| Formula | System | Theory | Remark | (+3/+2) defect level above the top of the valence band [eV] | (+2/+1) defect level above the top of the valence band [eV] | (+1/0) defect level above the top of the valence band [eV] | (0/−1) defect level above the top of the valence band [eV] |
|---|---|---|---|---|---|---|---|
| single interstitial Ni atom in a-La2Si2O7 | most stable site in each amorphous cell, cell-averaged | r²SCAN+rVV10 on r²SCAN geometries | not checked against measurements; a learned potential made the glass | 0.48 | 2.08 | 3.20 | 4.10 |